Calculated properties

orthorhombic Mg2Sc4Pd3Zn3 [Imm2, no. 44] / r²SCAN+SOC (remark: doubtful: it includes the strain energy of another functional's geometry) / formation energy: -0.60 eV/atom